First-principles data

With r2SCAN, we obtain for BiTh2N2 (I4/mmm) (remark: metallic, and in good metals electrons carry most of the heat) a bulk over shear modulus of 1.98, a longitudinal sound speed of 3.53 km/s, a transverse sound speed of 1.94 km/s, a mean sound speed of 2.16 km/s, a Debye temperature of 225 K and a minimum lattice thermal conductivity of 0.50 W/(m K).

With r2SCAN+rVV10, we obtain for KYMgBr6 (P-31c) a bulk over shear modulus of 2.35, a longitudinal sound speed of 2.83 km/s, a transverse sound speed of 1.48 km/s, a mean sound speed of 1.65 km/s, a Debye temperature of 153 K and a minimum lattice thermal conductivity of 0.31 W/(m K).

With r2SCAN, we obtain for Y3Mn2Ni7 (R-3m) (remark: metallic, and in good metals electrons carry most of the heat) a bulk over shear modulus of 2.23, a longitudinal sound speed of 5.24 km/s, a transverse sound speed of 2.77 km/s, a mean sound speed of 3.10 km/s, a Debye temperature of 375 K and a minimum lattice thermal conductivity of 0.99 W/(m K).

Experimentally, LiF (Fm-3m) has a longitudinal speed of sound of 7.2 km/s (298 K), a transverse speed of sound of 4.31 km/s and a Debye temperature of 740 K (value at 0 K). Calculations on LiF (Fm-3m) with r2SCAN yield a bulk over shear modulus of 1.34, a longitudinal sound speed of 7.55 km/s, a transverse sound speed of 4.62 km/s, a mean sound speed of 5.10 km/s, a Debye temperature of 761 K and a minimum lattice thermal conductivity of 2.3 W/(m K).